DFT results

- Pb$_2$BiNbO$_6$ [I4/m]: GGA-PBEsol direction-averaged hole mass m$_h$ (harmonic mean) 0.432 m_0
- ScAlGa$_2$N$_4$ [R3m], ε$_{biax}$ = +1.6% in the (0001) plane, all other strains zero: PET-MAD-S 1.6 (machine-learned potential) elastic strain energy 9.187 meV per atom, mean biaxial stress (tension positive) 9.364 GPa
- ZnV2O4 [I41/amd]: GGA-PBE E$_f$ -2.04 eV/atom
- Hf$_2$Ti$_3$B$_2$C$_3$ [Cm]: GGA-PBE length of lattice vector a 10.12 Å, b lattice parameter 4.563 Å, c-axis lattice parameter 7.181 Å, ρ$_{calc}$ 7.872 g/cm³, mean nearest-neighbour (NN) spacing 2.207 Å, cell angle beta (conventional cell) 134.7 °
- Pr$_2$CoTiO$_6$ [Fm$\bar{3}$m]: PET-OMat-S (machine-learned potential) wavenumber of the lowest-lying optical phonon at the Brillouin zone centre (negative if imaginary) -249.5 cm-1
- GeSi$_3$O$_8$ [Pmmm], (001) biaxial strain, ε = +2.4%: PBE+D3(BJ) calculated lowest direct bandgap 3.346 eV
- In$_5$AlP$_6$ [P$\bar{4}$m2], at a pressure of 1.5 GPa: GGA-PBEsol CBM effective mass 0.09 m_0
- RuCoIrSi$_6$ [I4mm]: GGA-PBE E$_f$ -0.40 eV/atom